First-principles data

Formula	System	Method	Remark	Enthalpy minus the summed enthalpies of the isolated reactants, all at 298 K [kJ/mol]
pre-reaction complex of the gas-phase protolysis MoO₂Cl₂ + HCOOH → MoO₂(HCOO)Cl + HCl	S = 0	ωB97M-V//ωB97X-D3(BJ)	not checked against measurements	-37.8
reactant complex of the gas-phase abstraction Ir(MeCp)(chd) + OH → Ir(cyclo[C(CH2)CHCHCHCH])(chd) + H2O	doublet; chd: 1,3-cyclohexadiene	r2SCAN-D4//ωB97X-D3(BJ)	not checked against measurements	-92.2